Calculated properties

hydroxylated α-Al2O3(0001) surface with 15.3 bridging OH groups per nm², band of the O-H stretch of hydrogen-bonded OH bonded to two Al (one mode per cell) at the reacting site after the step O-HfCl3* + H2O → O-HfCl2(OH)* + HCl (earlier: HfCl4 binds at O-H and loses Cl as HCl), 1.4 nm² surface cell
functional: r2SCAN+rVV10
remark: such values missed their lab check in r2SCAN+rVV10; the product may have lower forms
harm. freq.: 3682 cm^-1
harmonic frequency with H replaced by D: 2683 cm^-1

OH-covered monoclinic HfO2(-111) (2.3 terminal OH nm⁻², 2.3 bridging OH nm⁻²), band of the skeletal bend at C bonded to two C and N (mixed with the Hf-N stretch of NH bonded to C and Hf; skeletal bend at Hf bonded to N and six O; the 4th highest in wavenumber of 4 such; one mode per cell) at the reacting site after the step OH* + aniline → NHPh* + H2O, 1.3 nm² surface cell
functional: r2SCAN+rVV10
remark: such values missed their lab check in r2SCAN+rVV10; the product may have lower forms; less sure, as it couples to atoms that were held
harm. freq.: 364 cm^-1
harmonic frequency with H replaced by D: 350 cm^-1